Simulation summary

With HSE06, we obtain for Ga<sub>2</sub>SiSe in Pna2<sub>1</sub>, orthorhombic a theoretical smallest direct band-gap energy E<sub>g</sub>,dir of 1.54 eV and a theoretical SOC-corrected band gap of 1.45 eV.
Calculations on TiAl<sub>24</sub>B<sub>7</sub>N<sub>32</sub> in P1, triclinic with r²SCAN yield an incompressibility of 205 GPa.
Calculations on the AgTmTe2 (11-20) surface in P3m1 with RPBE (remark: relaxed again to a volume 8% larger than its try's) yield a RPBE-calculated hydrogen adsorption energy ΔE_H* of 1.07 eV.
With a hydrogen-like model (on r2SCAN+rVV10's band mass), we obtain for the aluminum interstitial in SnIn<sub>2</sub>S in I-42d, tetragonal (remark: a hydrogen-like estimate) a donor level below the CBM of 0.00 eV and a depth ΔE of the deepest defect level from the closer of E<sub>c</sub> and E<sub>v</sub> of 0.02 eV.
Calculations on a (310)-oriented surface of Ti<sub>4</sub>ON in I4<sub>1</sub>md, tetragonal with r²SCAN yield a surface energy σ of 2.3 J m⁻².
Calculations on Ni<sub>3</sub>B in Pnma, orthorhombic with r²SCAN yield a rigidity modulus of 90 GPa and a modulus of elasticity of 241 GPa.
Calculations on a (21-30)-oriented surface of Ni<sub>3</sub>Ti<sub>2</sub>Si in P6<sub>3</sub>/mmc, hexagonal with r²SCAN yield a surface energy σ of 2.5 J m⁻².
With r²SCAN, we obtain for the (023) surface of MgV2O5 in Cmcm a surface energy σ of 0.9 J m⁻².
Calculations on the (301) surface of AgAlSiSe4 in I-4 with r2SCAN+rVV10 yield a surface energy σ of 0.6 J m⁻².
Calculations on Zn4InGaO7 in P63/mmc with r²SCAN yield a V/N of 12 Å³/atom.
Calculations on BaGe<sub>7</sub>P<sub>10</sub> in P1, triclinic with HSE06 yield a theoretical smallest direct band-gap energy E<sub>g</sub>,dir of 1.55 eV and a theoretical SOC-corrected band gap of 1.33 eV.
With r2SCAN+rVV10, we obtain for AuNa<sub>3</sub>Se<sub>2</sub> in R-3c, rhombohedral a ρ<sub>calc</sub> of 4.65 g/cc, a signed distance to the hull of all other phases (positive above) of -32 meV per atom and a cohesive energy of 3.10 eV atom⁻¹.